crystal  space group  case  method  remark  net magnetic moment μ [Bohr magnetons per atom]  observed
cubic Laves phase Ir$_{2}$Nd  -  -  DFT-PBEsol  -  1.0  saturation moment per atom = 0.533 μB (MgCu2 type, 0 K)
RuPbTeO$_{6}$  P312, no. 149  at 2.5 gigapascals  LAK  -  0.2  -
Mn$_{3}$ZnTe$_{4}$  R3m, no. 160  -  HSE12s  not the ground state  1.9  -
Al$_{3}$CuCo$_{2}$  C2/m, no. 12  -  DFT (r2SCAN)  -  0.3  -
Ag2CoSnS4  I-42m  +1.6% biaxial strain in the (100) plane  HISS  -  0.0  -
VMgO$_{2}$  C2/m, no. 12  uniaxially strained by +2% along [100], zero transverse strain  LC-ωPBE  -  0.0  -
FeMn$_{2}$Ge  P4/mmm, no. 123  -  DFT (LDA)  -  1.4  -
Al$_{3}$Fe$_{2}$Ca  P4/mmm, no. 123  cell parameters taken from CaRu$_{2}$Al$_{3}$  DFT-PBEsol  -  0.5  -
AlNiCoNb  F$\bar{4}$3m, no. 216  +2% uniaxial strain parallel to [111]  DFT-PBEsol  -  0.0  -
NiPd$_{2}$Ta  P4/mmm, no. 123  -  r2SCAN+rVV10  -  0.2  -
NiCu$_{2}$O$_{2}$  P$\bar{3}$m1, no. 164  -  BLYP  -  0.2  -
AlFe  Imma, no. 74  at 2 gigapascals  DFT (LDA)  -  1.0  -